{"formula": "Sc3S", "sg": "Cmcm", "xc": "r²SCAN", "mass density [g/cc]": 3.47, "decomposition energy (negative if stable) [meV atom⁻¹]": 71, "atomization energy per atom [eV/atom]": 4.75, "density of states at the Fermi energy [per eV per atom]": 0.71}
{"formula": "Er3AlC", "sg": "Pm-3m", "xc": "r²SCAN", "mass density [g/cc]": 8.09, "decomposition energy (negative if stable) [meV atom⁻¹]": -92, "density of states at the Fermi energy [per eV per atom]": 0.09}
{"formula": "ordered AgIn0.5Ga0.5Te2", "sg": "I-4", "xc": "r²SCAN", "mass density [g/cc]": 5.84, "decomposition energy (negative if stable) [meV atom⁻¹]": 2, "atomization energy per atom [eV/atom]": 2.86}
{"formula": "CsAu3Ga2", "sg": "Pnma", "xc": "r²SCAN", "mass density [g/cc]": 10.41, "decomposition energy (negative if stable) [meV atom⁻¹]": -16, "atomization energy per atom [eV/atom]": 3.11, "density of states at the Fermi energy [per eV per atom]": 0.34}